Compound, Symmetry, Method, Remark, Energy relative to the composition-weighted average of AlSeAt and AlTeAt in their C2/m forms [meV/atom]
Al2TeSeAt2, No. 2, r2SCAN+D4, doubtful: it includes the strain energy of another functional's geometry, 3.145
Al4Te3SeAt4, No. 1, r2SCAN+D4, doubtful: it includes the strain energy of another functional's geometry, 4.685